Calculated properties

formula, symmetry, case, functional, remark, result
HZO, "Pc, monoclinic", "Ti-on-Hf substitution next to a Ga-on-Hf substitution (Ti_{Hf}–Ga_{Hf}), polar orthorhombic phase, Hf and Zr in alternate (001) planes, charge 0, spin 1/2, about C1 symmetry", PBEsol on HSE06 geometries, "a lower, rearranged state exists", spin population summed over all Ga atoms 0.00 electrons; spin population summed over all Hf atoms 0.00 electrons; spin population summed over all O atoms 1.03 electrons; spin population summed over all Ti atoms -0.02 electrons; spin population summed over all Zr atoms -0.01 electrons
wurtzite GaN, P63mc, "Sn on Ga's site next to a vacancy of Ga, charge +1, spin 3/2, about Cs symmetry", HSE06, the ground state is unsure, spin population summed over all Ga atoms -0.03 electrons; spin population summed over all N atoms 3.03 electrons; spin population summed over all Sn atoms 0.00 electrons
InGaZnO4, P2/m, "Mg on Zn's site next to W on In's site, Ga and Zn ordered in rows, charge +1, spin 1, on the In site with 6 O at a mean 2.19 Å, about C1 symmetry", HSE06, sensitive to the k-mesh, spin population summed over all Ga atoms 0.01 electrons; spin population summed over all In atoms 0.07 electrons; spin population summed over all Mg atoms 0.00 electrons; spin population summed over all O atoms 0.38 electrons; spin population summed over all W atoms 1.54 electrons; spin population summed over all Zn atoms 0.01 electrons
β-gallium(III) oxide, "C2/m, monoclinic", "S-on-O substitution next to a Mg-on-Ga substitution (S_{O}–Mg_{Ga}), charge 0, spin 1/2, on the O site with 3 Ga at a mean 1.91 Å and the Ga site with 6 O at a mean 2.00 Å, about C1 symmetry", r2SCAN on HSE06 geometries, this charge is never the stable one, spin population summed over all Ga atoms -0.01 electrons; spin population summed over all Mg atoms 0.03 electrons; spin population summed over all O atoms 0.40 electrons; spin population summed over all S atoms 0.57 electrons
baddeleyite (zirconium dioxide), -, "N-on-O substitution next to a Ga-on-Zr substitution (N_{O}–Ga_{Zr}), charge +1, spin 1/2, on the O site with 3 Zr at a mean 2.09 Å, about C1 symmetry", DD-PBE0 on HSE06 geometries, this charge is never the stable one, spin population summed over all Ga atoms 0.00 electrons; spin population summed over all N atoms 0.78 electrons; spin population summed over all O atoms 0.22 electrons; spin population summed over all Zr atoms 0.00 electrons